Computed values

According to rev-vdW-DF2, the reaction CNH2* → CNH* + H* on Al/Cu-terminated η2-CuAl(001) (axes b < c < a) has a r(N···H) of the scissile bond in the transition structure of 1.37 angstrom, a transition-state imaginary-mode wavenumber with immobile slab atoms, sign dropped of 1270 cm⁻¹, a net Bader charge of the adsorbate at the transition state of -1.82 e and a zero-point energy correction to the forward activation energy of -0.20 eV.
According to rev-vdW-DF2, the surface dissociation step CH₂NH* + * → CH₂N* + H* on Si/Ti-terminated Ti₅Si₃(0001) (remark: the program warned about an electronic state) has a r(N···H) of the scissile bond in the transition structure of 1.32 angstrom, a transition-state imaginary-mode wavenumber with immobile slab atoms, sign dropped of 1125 cm⁻¹, a net Bader charge of the adsorbate at the transition state of -1.18 e and a zero-point energy correction to the forward activation energy of -0.18 eV.
According to rev-vdW-DF2, the dissociation of adsorbed NH₂NH into adsorbed NH₂N and H on Pt(111) has a r(N···H) of the scissile bond in the transition structure of 1.52 angstrom, a transition-state imaginary-mode wavenumber with immobile slab atoms, sign dropped of 1087 cm⁻¹, a net Bader charge of the adsorbate at the transition state of -0.04 e and a zero-point energy correction to the forward activation energy of -0.19 eV.